Calculated properties

the CsCl-type NiAl Σ3 (112)[1$\bar{1}$0] symmetric tilt boundary with interstitial H (1.24 at/nm² of solute) was studied in DFT-PBEsol (remark: not checked against measurements), where its segregation energy from the same sort of site in bulk NiAl (negative if bound) (most stable site) equals -0.33 eV.